DFT results

Compound, Case, Functional, Remark, Result
amorphous HfO2 with 6.7 OH per nm², "ZrCl4 adsorbed on a full inhibitor layer of butanethiol (bound by BuSH + OH* → C4H9S* + H2O; 3.3 per nm²), 1.19 nm² cell", rev-vdW-DF2//r2SCAN+rVV10, not checked against measurements; includes a rearrangement of the surface; one patch of a glass that a learned potential made, molecular ΔE_ads (negative for binding) -1.30 eV
"amorphous MoO3, OH coverage 4.1 nm⁻² (native MoOx model)", "reaction O-H* + HfCl4 → O-HfCl3* + HCl at a full inhibitor layer of pyridine (bound by pyridine → C5H4N* + H*; 2.0 per nm²), less one molecule per cell,, 1.46 nm² cell", HSE06-D3(BJ)//r2SCAN+rVV10, not checked against measurements; one patch of a glass that a learned potential made, ΔE_rxn (separated reactants → separated products) -0.72 eV
bare TiN(100) surface, "RuO4 adsorbed on a full inhibitor layer of acetic acid (bound by AcOH → C2H3O2* + ½ H2; 5.6 per nm²), less one molecule per cell,, 1.78 nm² cell", r2SCAN+rVV10, not checked against measurements; its electronic state is in doubt, molecular ΔE_ads (negative for binding) -5.23 eV
amorphous Ta2O5 with 4.7 OH/nm² after O-H* + Mo(C6H6)2 → O-Mo(C6H6)(C6H6·H)*, "reaction Mo(C6H6)(C6H6·H)* + H2 → Mo(C6H6·H)(H2)* + C6H6 (with the co-reactant's H-H bond parted), 1.27 nm² cell", ωB97M-V//r2SCAN+rVV10, not checked against measurements; one patch of a glass that a learned potential made; the slab has a lower form, ΔE_rxn (separated reactants → separated products) 1.37 eV
"amorphous Al2O3 with 7.2 OH per nm², carrying the product of O-H* + MoCp2H2 → O-MoH2(C5H5)* + CpH", "reaction MoH2(C5H5)* + H2 → MoH3* + CpH, 1.11 nm² cell, gas at 10 Pa", transition-state theory on HSE06-D3(BJ)//r2SCAN+rVV10, not checked against measurements; one patch of a glass that a learned potential made; the slab has a lower form, −k_B d ln k_des/d(1/T) of the gaseous product at 250 °C 2.32 eV; log10 k_des (k_des in s⁻¹) for the gaseous product at 250 °C -3.7
α-cristobalite SiO2(101) surface with 4.9 NH2 groups per nm², "reaction N-H* + Hf(MeCp)2Me(OMe) → N-Hf(MeCp)2Me* + MeOH (Hf(MeCp)2Me(OMe) = methoxo(methyl)bis(methylcyclopentadienyl)hafnium), 1.63 nm² cell, gas at 10 Pa", transition-state theory on optB88-vdW//r2SCAN+rVV10, "r2SCAN+rVV10 missed its lab check on sticking probabilities; the slab has a lower form; the surface is metastable, as it has a lower form", "Arrhenius activation energy at 250 °C, relative to the adsorbed state 1.20 eV; log10(k/s⁻¹) from the adsorbed state at 250 °C -1.6; base-10 logarithm of the reverse rate coefficient in s⁻¹ at 250 °C 12.9; log10 of the reaction probability at 250 °C -10.1"
bare Pt(111), "MoCl5 adsorbed on a full inhibitor layer of butylphosphonic acid (bound by BuPO3H2 → PC4H10O3* + ½ H2; 4.8 per nm²), less one molecule per cell,, 1.67 nm² cell", rev-vdW-DF2//r2SCAN+rVV10, not checked against measurements; the reference layer relaxed to a lower form, molecular ΔE_ads (negative for binding) -1.32 eV
pristine Co(0001), "(1,3-cyclohexadiene)(p-cymene)ruthenium adsorbed, 1.47 nm² cell", RPBE//r2SCAN+rVV10, "not checked against measurements; a lower, reacted state exists", molecular ΔE_ads (negative for binding) 1.06 eV
bare W(110), "isopropoxodimethylaluminium adsorbed on a full inhibitor layer of butanethiol (bound by BuSH → C4H9S* + ½ H2; 6.1 per nm²), less one molecule per cell,, 1.48 nm² cell", transition-state theory on r2SCAN+rVV10, not checked against measurements; the reference layer relaxed to a lower form; with estimated vibrations, common logarithm of k_des in s⁻¹ for the molecularly adsorbed species leaving intact at 150 °C 12.0
pristine Cu(111), "reaction Co(CO)3(NO) → O* + C3CoNO3*, 0.88 nm² cell", r2SCAN+rVV10, -, ZPE(TS) − ZPE(separated reactants) -0.09 eV
"amorphous Si3N4 film surface with NH2 and NH site densities of 4.3 and 4.3 nm⁻², respectively", "reaction N-[C6H12BO2]* + HfCl4 → N-HfCl3* + [C6H12BO2]Cl at a full inhibitor layer of pinacolborane (bound by HBpin + H* → BC6H12O2* + H2; 1.7 per nm²), less one molecule per cell,, 1.16 nm² cell, gas at 10 Pa", transition-state theory on r2SCAN+rVV10, not checked against measurements; its edge-sharing tetrahedra may be unusually reactive; one patch of a glass that a learned potential made; the slab has a lower form; with estimated vibrations, "log10 of the site-normalized net reaction rate in s⁻¹ at 150 °C, with competing channels neglected -15.5; log10 of the site-normalized net reaction rate in s⁻¹ at 250 °C, with competing channels neglected -10.1; log10 of the site-normalized net reaction rate in s⁻¹ at 350 °C, with competing channels neglected -6.3"
pristine Ru(0001), "tricarbonyl(trimethylenemethane)ruthenium adsorbed on a full inhibitor layer of (dimethylamino)trimethylsilane (bound by SiMe3(NMe2) → SiC5H14N* + ½ H2; 1.9 per nm²), 1.57 nm² cell", r2SCAN+rVV10, it binds more strongly between the inhibitors, "shortest oxygen–hydrogen distance, from the molecule to an inhibitor 2.40 Å; Δz of the precursor's Ru from the undisturbed layer's top heavy atom, positive above it 2.3 Å"
pristine Mo(110), "reaction MoF6 → MoF4* + F* + F* at a full inhibitor layer of bis(dimethylamino)dimethylsilane (bound by SiMe2(NMe2)2 → SiC6H17N2* + ½ H2; 2.0 per nm²), 1.54 nm² cell, gas at 10 Pa", transition-state theory on optB88-vdW//r2SCAN+rVV10, "not checked against measurements; an upper limit; the inhibitors move aside, over an unknown barrier; with estimated vibrations", log10 of the reaction probability at 400 °C 0.0
"Si0.5Ge0.5(100) whose mixed Si-Ge dimers bear OH on Si and H on Ge, on alternating sides of the row", "reaction Ge-H* + Ru(EtCp)2 → Ge-Ru(EtCp)* + EtCpH (Ru(EtCp)2 = bis(ethylcyclopentadienyl)ruthenium), 1.22 nm² cell, gas at 10 Pa", transition-state theory on HSE06-D3(BJ)//r2SCAN+rVV10, not checked against measurements; one random arrangement of the alloy, −k_B d ln k_des/d(1/T) of the gaseous product at 250 °C 1.62 eV; log10 k_des (k_des in s⁻¹) for the gaseous product at 250 °C 3.8
"bare CoSi2(111), ending in a Si-Co-Si trilayer versus amorphous SiO2 with 4.1 OH per nm²", "initial uptake of tricarbonyl(trimethylenemethane)ruthenium with no inhibitor, precursor at 10 Pa", transition-state theory on r2SCAN+rVV10 (no better than guessing on published processes), "this method missed its lab check on sticking probabilities; first steps on ideal surfaces, not a film's selectivity; one patch of a glass that a learned potential made; the reference surface relaxed to a lower form; the slab has a lower form; this approach missed its lab check on selectivity; uptake on CoSi2(111) may be too high", "orders of magnitude in uptake-rate ratio, CoSi2(111) over SiO2, at 150 °C 7.6"
uncovered WC(0001) terminated by W, "tetrakis(ethylmethylamido)hafnium adsorbed, 0.88 nm² cell", transition-state theory on r2SCAN+rVV10, "not checked against measurements; a lower, reacted state exists; crowded by its periodic images", Arrhenius activation energy of molecular desorption at 250 °C 3.96 eV; log10 of the desorption prefactor of the molecularly adsorbed species in s⁻¹ at 250 °C 24.3; common logarithm of k_des in s⁻¹ for the molecularly adsorbed species leaving intact at 150 °C -23.0; common logarithm of k_des in s⁻¹ for the molecularly adsorbed species leaving intact at 250 °C -13.9; common logarithm of k_des in s⁻¹ for the molecularly adsorbed species leaving intact at 350 °C -7.8; common logarithm of k_des in s⁻¹ for the molecularly adsorbed species leaving intact at 450 °C -3.4
"disordered RuO2 layer on Ru(0001), with 3.8 OH per nm² (a model of ruthenium's native oxide)", "HfCl4 adsorbed on a full inhibitor layer of pyridine (bound by pyridine → pyridine*; 1.9 per nm²), less one molecule per cell,, 1.57 nm² cell, gas at 10 Pa", transition-state theory on rev-vdW-DF2//r2SCAN+rVV10, not checked against measurements; a better pose may have been missed; its electronic state is in doubt; one patch of a glass that a learned potential made; with estimated vibrations, "log₁₀ of the equilibrium fractional surface coverage of the undissociated molecule at 250 °C, reactions excluded 0.0"
(0001) facet of hexagonal La2O3 bearing 10.0 hydroxyl (OH) groups per square nanometer, "reaction [C4H9S]* + MoO2Cl2 → Cl* + [C4H9S]MoO2Cl at a full inhibitor layer of butanethiol (bound by BuSH + OH* → C4H9S* + H2O; 5.8 per nm²), 1.20 nm² cell", rev-vdW-DF2//r2SCAN+rVV10, "not checked against measurements; from a constrained structure, not a true saddle; the constraint may raise the top; the slab has a lower form; the surface has many forms, and lower ones may exist", energy of the transition state with respect to the separated reactants 1.27 eV; activation barrier from the adsorbed state 1.51 eV
"Si(110), with one H on each top Si atom", "reaction Ru(dmbd)(CO)3 → Ru(dmbd)(CO)2* + CO (Ru(dmbd)(CO)3 = tricarbonyl(2,3-dimethylbutadiene)ruthenium), 1.25 nm² cell, gas at 10 Pa", transition-state theory on rev-vdW-DF2//r2SCAN+rVV10, this method missed its lab check on sticking probabilities, "log10 of the site-normalized net reaction rate in s⁻¹ at 150 °C, with competing channels neglected -15.0; log10 of the site-normalized net reaction rate in s⁻¹ at 250 °C, with competing channels neglected -12.2; log10 of the site-normalized net reaction rate in s⁻¹ at 350 °C, with competing channels neglected -10.3; log10 of the site-normalized net reaction rate in s⁻¹ at 450 °C, with competing channels neglected -8.9"
dimerized Ge(100) (2×1) with one Ge-H bond on every dimer atom vs. a-HfO2 with [OH] = 6.7 nm⁻², "initial uptake of MoO2Cl2 with no inhibitor, precursor at 10 Pa", transition-state theory on rev-vdW-DF2//r2SCAN+rVV10 (no better than guessing on published processes), "this method missed its lab check on sticking probabilities; first steps on ideal surfaces, not a film's selectivity; one patch of a glass that a learned potential made; the limits are for a further step that takes 1 s or no time; this approach missed its lab check on selectivity", log10(uptake rate on H-terminated Ge / uptake rate on HfO2) at 250 °C (lower bound) -10.7; log10(uptake rate on H-terminated Ge / uptake rate on HfO2) at 400 °C (lower bound) -9.0; log10(uptake rate on H-terminated Ge / uptake rate on HfO2) at 550 °C (lower bound) -7.6; upper bound on log₁₀[r_uptake(H-terminated Ge)/r_uptake(HfO2)] at T = 250 °C -8.3; upper bound on log₁₀[r_uptake(H-terminated Ge)/r_uptake(HfO2)] at T = 400 °C -7.3; upper bound on log₁₀[r_uptake(H-terminated Ge)/r_uptake(HfO2)] at T = 550 °C -6.4
"NiSi(010) (bare, space group Pnma, shortest axis b)", "reaction Hf(NMe2)4 → Hf(NMe2)3* + NMe2* (with further changes of bonds; Hf(NMe2)4 = tetrakis(dimethylamido)hafnium), 1.13 nm² cell, gas at 10 Pa", transition-state theory on rev-vdW-DF2//r2SCAN+rVV10, "this method missed its lab check on sticking probabilities; a lower path may exist; crowded by its periodic images; other bonds change too; the product can fall back, so it assumes a further step that takes 1 s; the slab has a lower form", "log10 of the site-normalized net reaction rate in s⁻¹ at 150 °C, with competing channels neglected 1.8; log10 of the site-normalized net reaction rate in s⁻¹ at 250 °C, with competing channels neglected 2.5; log10 of the site-normalized net reaction rate in s⁻¹ at 350 °C, with competing channels neglected 2.1; log10 of the site-normalized net reaction rate in s⁻¹ at 450 °C, with competing channels neglected 1.3"
"hydroxylated monoclinic ZrO2(-111), with 4.5 bridging OH per nm², carrying the product of Mo(C6H6)2 → Mo(C6H6)* + C6H6", "reaction Mo(C6H6)* + H2 → Mo(H2)* + C6H6 (with the co-reactant's H-H bond parted), 1.33 nm² cell", optB88-vdW//r2SCAN+rVV10, not checked against measurements; the precursor's own reaction is doubtful, "ΔE_rxn (separated reactants → separated products) 2.07 eV; reaction energy between isolated reactants and isolated products, surface annealed 1.86 eV"
"native cobalt oxide, modelled as wurtzite CoO(0001) with 5.7 bridging OH/nm²", "reaction C4H12NOSi* + H* → C4H13NOSi at a full inhibitor layer of bis(dimethylamino)dimethylsilane (bound by SiMe2(NMe2)2 + H* → SiC4H12N* + C2H7N; 2.8 per nm²), 1.40 nm² cell", optB88-vdW//r2SCAN+rVV10, r2SCAN+rVV10 missed its lab check on layers' densities and losses; this method nearly closes the oxide's gap, "reaction energy before product desorption 1.16 eV; E_rxn, separated final state 2.20 eV; reaction energy for desorption of the gaseous product 1.03 eV"
"bare CoSi2(111), ending in a Si-Co-Si trilayer", "reaction MoCl5 → MoCl4* + Cl* at a full inhibitor layer of (dimethylamino)trimethylsilane (bound by SiMe3(NMe2) → SiC5H14N* + H*; 2.7 per nm²), less one molecule per cell,, 1.10 nm² cell, gas at 10 Pa", transition-state theory on optB88-vdW//r2SCAN+rVV10, "not checked against measurements; from a constrained structure, not a true saddle; the adsorbed precursor is ionized, so this holds only at about one per cell; the product can fall back, so it assumes a further step that takes 1 s; with estimated vibrations", "log10 of the site-normalized net reaction rate in s⁻¹ at 250 °C, with competing channels neglected 4.1; log10 of the site-normalized net reaction rate in s⁻¹ at 400 °C, with competing channels neglected 2.3; log10 of the site-normalized net reaction rate in s⁻¹ at 550 °C, with competing channels neglected -0.7"